DFT results

N12 gives RuMn5Nb6 (Immm) (remark: doubtful: the average over energy may be far from the value at the Fermi level itself, and can even change the other way) a density of states within about 0.4 eV of the Fermi level of 0.643 states/eV per atom.
HSE06 predicts that P substituting for Se in Pd5Se2 (P-1) (1 in 8) has a density of states within about 0.4 eV of the Fermi level of 0.389 states/eV per atom.
PBEsol gives Ta substituting for Nb in TiNbCo4Al2 (P-4m2) (1 in 4) a density of states within about 0.4 eV of the Fermi level of 0.823 states/eV per atom.
PBEsol predicts that a neutral vacant carbon site (Va_C) (site 2 of 2) in Zr5C4N (Immm) (30 atoms per supercell) has a density of states within about 0.4 eV of the Fermi level of 0.211 states/eV per atom.
r2SCAN+rVV10 gives a neutral yttrium antisite on the nickel site (Y_Ni) (next to 12 Ni, 1 Si and 1 Y) in Ni11YSi (C2/m) (26 atoms per supercell) a density of states within about 0.4 eV of the Fermi level of 0.940 states/eV per atom, a spin polarisation near the Fermi level of -41.08 %, a net spin moment of the cell of 5.615 μB and a largest spin moment on one atom of 0.495 μB.
AM05 predicts that Ga3Pd4Ca2Sb (P-4m2) has a density of states within about 0.4 eV of the Fermi level of 0.456 states/eV per atom.
r2SCAN+rVV10 gives the (001) surface of NbMn4P2 (P42/mnm) (5.4 Å film) a density of states within about 0.4 eV of the Fermi level of 1.086 states/eV per atom.
LDA (VWN) predicts that FeWV2 (Fm-3m) (remark: doubtful: the average over energy may be far from the value at the Fermi level itself, and can even change the other way) has a density of states within about 0.4 eV of the Fermi level of 0.910 states/eV per atom.
HISS gives a neutral vacant iridium site (Va_Ir) (next to 12 Ir) in RhIr3 (P4/mmm) (32 atoms per supercell) a density of states within about 0.4 eV of the Fermi level of 0.704 states/eV per atom.
SOGGA predicts that a sulfur-for-selenium substitution (S_Se) in NpOSe (P4/nmm) (1 out of 8) (remark: doubtful) has a density of states within about 0.4 eV of the Fermi level of 1.678 states/eV per atom and a spin polarisation near the Fermi level of 98.73 %.
r²SCAN predicts that a sulfur-for-oxygen substitution (S_O) (site 1 of 3) in Al3Ga2O8 (C2/m) (1 out of 16) has a density of states within about 0.4 eV of the Fermi level of 0.323 states/eV per atom.
MS-PBEl predicts that an indium-for-tungsten substitution (In_W) in epsilon-ditungsten carbide (1 out of 18) has a density of states within about 0.4 eV of the Fermi level of 0.490 states/eV per atom.
BEEF-vdW predicts that a neutral Co vacancy in Mg4Co (I4/m) (60-atom cell) has a density of states within about 0.4 eV of the Fermi level of 0.573 states/eV per atom, a spin polarisation near the Fermi level of -8.53 %, a net spin moment of the cell of 1.585 μB and a largest spin moment on one atom of 0.701 μB.
r²SCAN predicts that Ta substituting for Sc in ScPdSi (P31m) (1 in 9) has a density of states within about 0.4 eV of the Fermi level of 0.483 states/eV per atom.
HSE06 predicts that the neutral nitrogen interstitial (N_i) in Cr2WTa (P4/mmm) (32 atoms per supercell) has a density of states within about 0.4 eV of the Fermi level of 0.477 states/eV per atom.
HSE06 predicts that Mn4LiCo7Si4 (Fd-3m) (far pair) has a density of states within about 0.4 eV of the Fermi level of 0.242 states/eV per atom, a spin polarisation near the Fermi level of 21.68 %, a net spin moment of the cell of 42.21 μB and a largest spin moment on one atom of 3.636 μB.